Calculated properties

Within r2SCAN meta-GGA, Y7Mg2H10 (I4/mmm, tetragonal) is found to have a mass that the first step gives off as H2 of 1.48 %.